Simulation summary

Q: What does PBE+D3 give for a neutral gallium monovacancy (V_Ga) in CuPt-ordered Ga0.5In0.5As (R3m) (28-site supercell, all Δμ = 0 relative to the elemental phases) (remark: doubtful: it includes the strain energy of another functional's geometry)?
A: The formation energy is 2.02 eV.

Task: estimate the r2SCAN+D4 result for a neutral nitrogen monovacancy (V_N) (site 5 of 6) in Ga5InN6 (gallium indium nitride) (P3m1) (supercell size: 48 atoms) (remark: doubtful).
Answer: net μ_spin per cell 0.500 μ_B and maximum local spin moment 0.016 μ_B